DFT results

Within HISS, the (0001) face of tysonite-type bismuth trifluoride (t_film = 7.2 Å) is found to have an ionization potential of 9.91 eV.
Within GGA-PBEsol, the (010) face of Cd3Se2Te in Imm2 (t_film = 13.2 Å) is found to have an ionization potential of 5.37 eV.
Within DFT-LDA, a sheet of hafnium platinum sulfide HfPt2S6 in R-3 (1-layer) is found to have an ionization potential of 6.34 eV.
Within DFT-LDA, the (110) face of cesium potassium palladium hydride CsKPdH2 in I4mm (t_film = 12.0 Å) is found to have an ionization potential of 3.32 eV.
Within rev-vdW-DF2, a sheet of tungsten molybdenum sulfide W2MoS6 in Cm (1-layer) is found to have an ionization potential of 5.98 eV.
The (010) face of beryllium zinc sulfide BeZn2S3 in Imm2 (t_film = 11.0 Å) was studied in HSE, where its ionization potential equals 6.63 eV.
A sheet of Ge2Si10H3 (outermost H replaced by F) was studied in DFT-LDA, where its ionization potential equals 7.00 eV.
Within r2SCAN+rVV10, a sheet of AsP3 in Cm (2L) (remark: doubtful) is found to have an ionization potential of 5.95 eV.
The (110) face of cesium gold bromide Cs3Au2Br in P4/mmm (t_film = 11.9 Å) was studied in HSE, where its ionization potential equals 4.10 eV.
Within GGA-PBEsol, the (11-20) face of magnesium lead tin sulfide MgPb3SnS5 in R3m (t_film = 4.0 Å) is found to have an ionization potential of 4.95 eV.
Within r2SCAN+D3(BJ), the (110) face of magnesium pyrovanadate in C2/m (t_film = 15.1 Å) is found to have an ionization potential of 7.80 eV.
The (10-10) face of cesium nickel iodide CsNiI3 in P6_3/mmc (t_film = 6.8 Å) was studied in HSE (remark: not the ground state), where its ionization potential equals 5.52 eV.
Within rVV10, a sheet of 14H-lead iodide in P3m1 (2L) is found to have an ionization potential of 6.36 eV.
Within HSE, the (010) face of cobalt pyrophosphate in P2_1/c (t_film = 9.7 Å) (remark: not the ground state) is found to have an ionization potential of 7.70 eV.
Within GGA-PBEsol, the (100) surface of AgCl in P42/mnm (7.1 Å film) is found to have an ionization potential of 5.99 eV. Experiment gives AgCl (Fm-3m) an ionisation energy of 7.55 eV (UPS).
A sheet of molybdenum ditelluride in P-6m2 (2L) was studied in rVV10, where its ionization potential equals 5.00 eV. Experimentally, MoTe2 (P63/mmc) has an ionisation energy of 4.9 eV ((0001) face, photoemission).
Within WC, a (001) film of Pb3S2Br2 (with a thickness of about 8 Å, orientation given in the ordered crystal's own axes) is found to have an ionization potential of 5.29 eV.
Within GGA-PBEsol, the (110) face of strontium ruthenium hydride Sr2RuH6 in Fm-3m (t_film = 5.3 Å) is found to have an ionization potential of 3.85 eV.
The (010) face of lanthanum tungsten nitride La2WN4 in Fddd (t_film = 13.3 Å) was studied in HSE, where its ionization potential equals 4.74 eV.
Within HSE, the (001) face of ordered PbSe0.8Te0.2 in Immm (t_film = 10.9 Å) is found to have an ionization potential of 4.77 eV.
The (10-10) face of barium magnesium fluoride Ba2MgF6 in P-3m1 (t_film = 5.0 Å) was studied in r2SCAN+SOC, where its ionization potential equals 5.79 eV.
Within r²SCAN, the (100) surface of InGa2As2Sb in I-4m2 (10.5 Å film) is found to have an ionization potential of 4.82 eV.
The (110) face of Al2SiTe in I-42d (t_film = 6.3 Å) was studied in optB88-vdW, where its ionization potential equals 5.06 eV.
Within GGA-PBEsol, the (100) surface of Na2CN2 in C2/m (14.2 Å film) is found to have an ionization potential of 4.14 eV.
The (100) surface of CdHg4S2Se3 in Imm2 (6.4 Å film) was studied in HISS, where its ionization potential equals 6.20 eV.
A sheet of Mg2SeI2 in R-3m (1-layer) was studied in HSE12, where its ionization potential equals 6.95 eV.
Within r2SCAN+rVV10, the (010) face of scandium indium gallium nitride Sc2In2GaN5 in Immm (t_film = 9.1 Å) is found to have an ionization potential of 4.31 eV.
The (010) face of MgZn3SeTe3 in Cm (t_film = 8.5 Å) was studied in r²SCAN, where its ionization potential equals 5.75 eV.
Within GGA-PBEsol, the (010) face of KHO in P2_1/c (t_film = 3.9 Å) is found to have an ionization potential of 4.15 eV.
Within r2SCAN-L, the (001) surface of B-Ta2O5 in C2/c (10.7 Å film) is found to have an ionization potential of 8.36 eV.
The (010) face of Ga6P2As3Sb in Cm (t_film = 12.0 Å) was studied in HSE, where its ionization potential equals 5.35 eV.
Within BEEF-vdW, the (100) face of magnesium zinc nitride Mg2ZnN2 in C2/m (t_film = 13.9 Å) is found to have an ionization potential of 4.37 eV.